First-principles data

With DFT-r2SCAN, we obtain for tetragonal K2NaPrAs2 [P-4m2, #115] a formation energy of -0.91 eV per atom.